{"formula": "monoclinic HfO2", "case": "hydrogen-vacancy pair (H_i–V_O), on the O site with 3 Hf neighbours at a mean 2.08 Å, net spin 1 μB at charge +2 and 0 μB at charge +1, in a metastable form at charge +1", "xc": "r2SCAN", "remark": "one charge is never the lowest (negative U); the pair isn't bound at some charges; such energies were too low in their lab check", "vertical emission energy if radiative (electron capture at charge +2) [eV]": 0.41, "vertical photoionization energy (electron release from charge +1) [eV]": 2.33}
{"formula": "monoclinic ZrO2", "case": "arsenic dopant on a zirconium site (AsZr), net spin 0 μB at charge +1 and 1 μB at charge 0", "xc": "HSE06", "remark": "one charge is never the lowest (negative U); the host also self-traps holes; such energies were too low in their lab check", "vertical emission energy if radiative (hole capture at charge 0) [eV]": 0.81, "vertical photoionization energy (hole release from charge +1) [eV]": 4.90}
{"formula": "θ-Al2O3", "sg": "C2/m, #12", "case": "nitrogen dopant on an oxygen site (NO), on the O site with 3 Al neighbours at a mean 1.83 Å, net spin 0 μB at charge +3 and 1 μB at charge +2", "xc": "DD-r2SCAN", "remark": "it has rearranged away from the named sites; the same atoms are lower as another defect; a lower electronic state was found; such values missed their lab check", "vertical emission energy if radiative (electron capture at charge +3) [eV]": 1.63, "vertical photoionization energy (hole release from charge +3) [eV]": 7.02}
{"formula": "4H-SiC", "case": "silicon-magnesium pair (SiC–MgSi), on the quasi-cubic site of C and the quasi-cubic site of Si, net spin 1 μB at charge +3 and 2 μB at charge +2", "xc": "r2SCAN", "remark": "it has rearranged away from the named sites; one charge is never the lowest (negative U); such energies were too low in their lab check", "vertical emission energy if radiative (electron capture at charge +3) [eV]": 1.10, "vertical photoionization energy (electron release from charge +2) [eV]": 2.20, "vertical emission energy if radiative (hole capture at charge +2) [eV]": 0.41, "vertical photoionization energy (hole release from charge +3) [eV]": 1.51}
{"formula": "zinc-blende GaP", "sg": "F-43m", "case": "interstitial P, net spin 0 μB at charge +1 and 1 μB at charge 0, in a metastable form at charge +1", "xc": "HISS", "remark": "such values missed their lab check", "vertical emission energy if radiative (electron capture at charge +1) [eV]": 1.67, "vertical photoionization energy (electron release from charge 0) [eV]": 2.28, "vertical emission energy if radiative (hole capture at charge 0) [eV]": 0.26, "vertical photoionization energy (hole release from charge +1) [eV]": 0.87}
{"formula": "alpha-quartz SiO2", "sg": "P3221", "case": "Al on Si's site next to Zr on Si's site, net spin 2 μB at charge +1 and 1 μB at charge 0, in a metastable form at charge +1", "xc": "HISS", "remark": "the same atoms are lower as another defect; such values missed their lab check", "vertical emission energy if radiative (electron capture at charge +1) [eV]": 6.87, "vertical photoionization energy (hole release from charge +1) [eV]": 2.10}
{"formula": "rutile GeO2", "case": "chromium dopant on a germanium site (CrGe), net spin 1 μB at charge +1 and 2 μB at charge 0", "xc": "DD-r2SCAN", "remark": "a lower electronic state was found; such values missed their lab check", "vertical emission energy if radiative (electron capture at charge +1) [eV]": 3.80, "vertical photoionization energy (hole release from charge +1) [eV]": 1.20}
{"formula": "beta-Si3N4", "case": "oxygen-phosphorus pair (O_i–P_Si), net spin 0 μB at charge +1 and 1 μB at charge 0, in a metastable form at charge +1", "xc": "DD-r2SCAN", "remark": "it has rearranged away from the named sites; a lower electronic state was found; the pair isn't bound at some charges; such values missed their lab check", "vertical emission energy if radiative (electron capture at charge +1) [eV]": 1.95, "vertical photoionization energy (hole release from charge +1) [eV]": 5.01}
{"formula": "cubic CdTe", "case": "ruthenium dopant on a cadmium site (RuCd), net spin 3 μB at charge +1 and 4 μB at charge 0, in a metastable form at charge +1", "xc": "DD-r2SCAN", "remark": "a lower electronic state was found; such values missed their lab check", "vertical emission energy if radiative (electron capture at charge +1) [eV]": 1.30, "vertical photoionization energy (hole release from charge +1) [eV]": 0.50}
{"formula": "beta-Ga2O3", "sg": "C2/m", "case": "Be on Ga's site, on the Ga site with 4 O neighbours at a mean 1.84 Å, net spin 1 μB at charge 0 and 0 μB at charge -1", "xc": "r2SCAN", "remark": "such energies were too low in their lab check", "vertical emission energy if radiative (electron capture at charge 0) [eV]": 1.44}
{"formula": "wurtzite GaN", "sg": "P63mc, #186", "case": "vacancy-manganese pair (VN–MnGa), net spin 3 μB at charge +2 and 4 μB at charge +1", "xc": "HISS", "remark": "a lower electronic state was found; such values missed their lab check", "vertical emission energy if radiative (electron capture at charge +2) [eV]": 2.50, "vertical photoionization energy (electron release from charge +1) [eV]": 4.03, "vertical photoionization energy (hole release from charge +2) [eV]": 1.56}
{"formula": "diamond cubic Si", "sg": "Fd-3m, #227", "case": "oxygen-fluorine pair (O_i–F_i), net spin 1 μB at charge 0 and 0 μB at charge -1, in a metastable form at charge 0", "xc": "r2SCAN", "remark": "one charge is never the lowest (negative U); such energies were too low in their lab check", "vertical emission energy if radiative (electron capture at charge 0) [eV]": 0.34, "vertical photoionization energy (hole release from charge 0) [eV]": 0.44}
{"formula": "anatase (TiO2)", "case": "chromium dopant on a titanium site (CrTi), net spin 2 μB at charge 0 and 3 μB at charge -1", "xc": "r2SCAN", "remark": "such energies were too low in their lab check", "vertical emission energy if radiative (electron capture at charge 0) [eV]": 0.12, "vertical photoionization energy (electron release from charge -1) [eV]": 1.93}
{"formula": "bixbyite In2O3", "sg": "Ia-3, #206", "case": "bromine dopant on an oxygen site (BrO), net spin 0 μB at charge +3 and 1 μB at charge +2", "xc": "r2SCAN", "remark": "one charge would lose its carrier to a band; such energies were too low in their lab check", "vertical emission energy if radiative (electron capture at charge +3) [eV]": 0.42}
{"formula": "HfZrO4", "sg": "Pc", "case": "Mg on Hf's site next to interstitial H, net spin 1 μB at charge -2 and 0 μB at charge -3", "xc": "HISS", "remark": "one charge is never the lowest (negative U); the pair isn't bound at some charges; the host also self-traps holes; such values missed their lab check", "vertical emission energy if radiative (hole capture at charge -3) [eV]": 1.28}
{"formula": "MgO", "sg": "Fm-3m", "case": "Co on Mg's site, net spin 2 μB at charge +1 and 3 μB at charge 0, in a metastable form at charge +1", "xc": "HSE06", "remark": "a lower electronic state was found; such energies were too low in their lab check", "vertical emission energy if radiative (electron capture at charge +1) [eV]": 3.55, "vertical photoionization energy (electron release from charge 0) [eV]": 6.47, "vertical emission energy if radiative (hole capture at charge 0) [eV]": 0.07, "vertical photoionization energy (hole release from charge +1) [eV]": 2.99}
{"formula": "sphalerite ZnSe", "case": "gold dopant on a zinc site (AuZn), net spin 2 μB at charge +1 and 1 μB at charge 0", "xc": "DD-r2SCAN", "remark": "such values missed their lab check", "vertical emission energy if radiative (electron capture at charge +1) [eV]": 2.35, "vertical photoionization energy (hole release from charge +1) [eV]": 0.46}